[r2SCAN + SOC] CaAl2Sb2O7 [R32]: valence-band spin splitting = 0.00 meV, CB spin splitting = 6 meV
[r2SCAN + SOC] Ba3YIrO6 [R-3c]: valence-band spin splitting = 0.00 meV, linear spin-splitting coefficient for holes = 0.00 eV Å, CB spin splitting = 0.00 meV, spin-splitting coefficient αCB = 0.00 eV Å
[r2SCAN + SOC] Sr2LaPaO6 [P21/c]: valence-band spin splitting = 0.00 meV, linear spin-splitting coefficient for holes = 0.00 eV Å, CB spin splitting = 0.00 meV, spin-splitting coefficient αCB = 0.00 eV Å
[r2SCAN + SOC] SrVHTeO6 [P21/c]: valence-band spin splitting = 0.00 meV, linear spin-splitting coefficient for holes = 0.00 eV Å, CB spin splitting = 0.00 meV, spin-splitting coefficient αCB = 0.00 eV Å
[r2SCAN + SOC] NaV2AsO8 [C2/m]: valence-band spin splitting = 0.00 meV, linear spin-splitting coefficient for holes = 0.00 eV Å, CB spin splitting = 0.00 meV, spin-splitting coefficient αCB = 0.00 eV Å
[r2SCAN + SOC] C12H15N3S [P-1]: valence-band spin splitting = 0.00 meV, linear spin-splitting coefficient for holes = 0.00 eV Å, CB spin splitting = 0.00 meV, spin-splitting coefficient αCB = 0.00 eV Å
[r2SCAN + SOC] C18H14FNO2 [P-1]: valence-band spin splitting = 0.00 meV, linear spin-splitting coefficient for holes = 0.00 eV Å, CB spin splitting = 0.00 meV, spin-splitting coefficient αCB = 0.00 eV Å
[r2SCAN + SOC] Cs2Cu2CdBr6 [C2/m]: valence-band spin splitting = 0.00 meV, linear spin-splitting coefficient for holes = 0.00 eV Å, CB spin splitting = 0.00 meV, spin-splitting coefficient αCB = 0.00 eV Å
[r2SCAN + SOC] Rb2SnH4 [P21/m]: valence-band spin splitting = 0.00 meV, linear spin-splitting coefficient for holes = 0.00 eV Å, CB spin splitting = 0.00 meV, spin-splitting coefficient αCB = 0.00 eV Å
[r2SCAN + SOC] CuAlSeS [Cc]: valence-band spin splitting = 0.00 meV, linear spin-splitting coefficient for holes = 0.08 eV Å, CB spin splitting = 0.00 meV, spin-splitting coefficient αCB = 0.07 eV Å
[r2SCAN + SOC] CsLiMoO4 [P63]: valence-band spin splitting = 12 meV, CB spin splitting = 0.00 meV
[r2SCAN + SOC] K2AgIn3F12 [R-3m]: valence-band spin splitting = 0.00 meV, linear spin-splitting coefficient for holes = 0.00 eV Å, CB spin splitting = 0.00 meV, spin-splitting coefficient αCB = 0.00 eV Å